First-principles data

clean Si$_{0.5}$Ge$_{0.5}$(100)-p(2×2) with buckled dimers, C atom (in C8H13Pt; bonded to H and 2 C; C-C 1.37 to 1.45 Å) of reacted Pt(MeCp)Me3 (split into C8H13Pt (on Ge and Si) and CH3 (on Si)), 0.82 nm⁻² coverage; r2SCAN on r2SCAN+rVV10 geometries (remark: one random arrangement of the alloy; other products may be lower); Bader charge of C (ground state): -0.08 e
Si3≡C• dangling bond near the SiO$_{2}$/4H-SiC polar-face interfaces, model 3, 0.8 Å into the 4H-SiC from interface 2, the C face, (000-1), of 4H-SiC against SiO2, total charge 0, reaction: C-H → bare C + H on a nearby anion; r2SCAN (remark: one path at one site in one model; the end is hardly a minimum; the same calculation in HSE06 missed its lab check); reverse barrier: 0.02 eV; reaction energy (final less initial state): 2.96 eV
zirconium disilicide (Cmcm), Ar$_{\mathrm{i}}$, Ar kicks one Si atom off its site and occupies it, Ar pressure of 1 bar, assuming no compound formation; RPBE on rescaled r2SCAN geometries (remark: not checked against measurements); log10 of the solubility in Ar atoms per host atom (100 °C): -120.5; log10 of the solubility in Ar atoms per host atom (400 °C): -69.7; log10 of the solubility in Ar atoms per host atom (800 °C): -46.2
diamond cubic silicon, Be$_{\mathrm{Si}}$, charge -1, spin 1/2, about Cs symmetry, nucleus: Si with 4 Si at 2.36 to 2.37 Å, 5.8 Å from the atom with the most spin; HSE06 (remark: probably depends on the cell's size); net spin on the atom (in its Voronoi cell): 0.028 electrons; net s spin on the atom (in its PAW sphere): 0.001 electrons; net p spin on the atom (in its PAW sphere): 0.013 electrons; net d spin on the atom (in its PAW sphere): 0.001 electrons
gaseous ScCp2Br⁺, doublet, cation of: bromobis(cyclopentadienyl)scandium; ωB97X-D3(BJ); Hirshfeld charge on the Sc atom: 0.45 e; least positive Hirshfeld charge on one cyclopentadienyl ligand: 0.18 e; most positive Hirshfeld charge on one cyclopentadienyl ligand: 0.46 e; Hirshfeld charge on the Br atom: -0.10 e; Hirshfeld spin population on the Sc atom: 0.01; lowest Hirshfeld spin population on one cyclopentadienyl ligand: 0.10
amorphous Ga-Zn oxide (Ga:Zn = 1:1), Ga atom (neighbours O at 1.82, 1.86 and 1.95 Å; H at 1.59 Å; nearest metal Zn at 2.95 Å; 1.59 Å from the defect) at an O vacancy holding one H (charge -1; as H on metal; the missing O was bonded to 2 Ga and 1 Zn; nearest metals Ga at 1.9 Å, Zn at 2.1 Å, Ga at 2.6 Å, Zn at 3.0 Å and Zn at 3.1 Å); r2SCAN ΔSCF (remark: not checked against measurements; a learned potential made the glass; metals trap two of the electrons; without the cell's charged background, about 0.2 eV higher per unit of positive charge); core-level Ga 2p binding-energy shift (relative to its element's mean in the defect-free film): -0.15 eV
amorphous In-Ga-Zn-O (In:Ga:Zn = 1:4:1), In atom (bonded to 6 O; 3.24 Å from the defect) at interstitial H (charge -1; as H on metal; nearest metals Ga at 1.5 Å, Ga at 2.6 Å, Ga at 2.6 Å, In at 2.9 Å and Zn at 3.2 Å); r2SCAN (remark: such values missed their lab check, which had only other elements; a learned potential made the glass; usually not the lowest form at this charge; includes a lasting rearrangement of the glass); quadrupole coupling C_Q of ¹¹⁵In: 180 MHz; field-gradient asymmetry η: 0.55
reaction Ni(CH3C(O)CHC(CH2)O)(acac)* → Ni(acac)* + CH3C(O)CHC(CH2)O* on Al-terminated NiAl(100), acac: acetylacetonate; harmonic transition-state theory on RPBE//rev-vdW-DF2 (remark: the barrier may be far too high, as the path may not begin at the reactant's lowest pose); log10 of the forward rate constant in s⁻¹ (200 °C): 7.9; log10 of the forward rate constant in s⁻¹ (300 °C): 9.0; log10 of the forward rate constant in s⁻¹ (400 °C): 9.7; log10 of the backward rate constant in s⁻¹ (300 °C, per site at unit coverages): -1.1
amorphous In-Ga oxide (In:Ga = 3:1), O atom (bonded to 4 In; 3.80 Å from the defect) at an O vacancy holding one H (charge -1; as H on metal; the missing O was bonded to 4 In; nearest metals In at 1.7 Å, In at 2.3 Å, In at 2.4 Å, In at 2.7 Å and In at 3.2 Å); r2SCAN (remark: such values missed their lab check; a learned potential made the glass; it may ionize in a larger cell; metals trap two of the electrons, and in HSE06 such forms are almost never as stable as charge +1; the sign means little, as η is near 1); quadrupole coupling C_Q of ¹⁷O: -2.54 MHz; field-gradient asymmetry η: 0.90
amorphous In-Zn oxide (In:Zn = 1:2), O atom (bonded to 2 In and 2 Zn at 2.03 to 2.24 Å), defect-free, quenched sample 5; r2SCAN with semicore states (remark: such values missed their lab check; a learned potential made the glass); quadrupole coupling C_Q of ¹⁷O: 4.14 MHz
amorphous In-Ga-Zn-O (In:Ga:Zn = 4:2:3), O atom (bonded to 2 In, 1 Ga and 1 Zn; 3.39 Å from the defect) at an O vacancy with one H 2.8 Å away (charge -1; as H on metal; the missing O was bonded to 3 In; the metals nearest to the vacant site are In at 1.9 Å, In at 2.0 Å, In at 2.5 Å, In at 3.1 Å and In at 3.2 Å); HSE06 on r2SCAN geometries (remark: such values missed their lab check; a learned potential made the glass; metals trap two of the electrons, and in HSE06 such forms are almost never as stable as charge +1; the sign means little, as η is near 1); quadrupole coupling C_Q of ¹⁷O: 2.25 MHz
baddeleyite (zirconium dioxide), Nb$_{\mathrm{Zr}}$-H$_{\mathrm{i}}$ associate, minimum-energy configuration at every charge state; HSE06 (remark: the supercell may bias an open shell's anisotropy; not checked against measurements); change in formation energy at a hydrostatic volume change of -1.5% (charge -1, Fermi level at the valence band top): 10 meV; change in formation energy at a hydrostatic volume change of +1.5% (charge -1, Fermi level at the valence band top): 13 meV; change in formation energy at -2% biaxial strain in the (001) plane (charge -1, Fermi level at the valence band top): 272 meV; change in formation energy at +2% biaxial strain in the (001) plane (charge -1, Fermi level at the valence band top): -183 meV; change in formation energy at -1% strain under uniaxial stress along [100] (charge -1, Fermi level at the valence band top): 52 meV; change in formation energy at +1% strain under uniaxial stress along [100] (charge -1, Fermi level at the valence band top): -54 meV